| Crystal | Space group | Functional | Computed band gap [eV] |
|---|---|---|---|
| BaLa2Zn3 | P4/mmm | N12 | 0.00 |
| ordered Mg0.5Hg0.5S | R-3m, no. 166 | HSE06 | 2.61 |
| CaV2O5 | Pmmn, no. 59 | B3PW91 | 3.31 |
| NaAlP2Se3S3 | P1, no. 1 | mTASK | 3.76 |